Formula; Space group; Theory; Magnetic moment per atom [μB per atom]
ZnCN2; I-42d; r²SCAN+rVV10; 0.0
GaGe3HTe4; P3m1, no. 156; r²SCAN+D4; 0.0